First-principles data

cubic Mg$_{3}$MnFe$_{2}$ [Fd$\bar{3}$m, No. 227] by DFT (PBE) -> formation enthalpy 0.08 eV atom⁻¹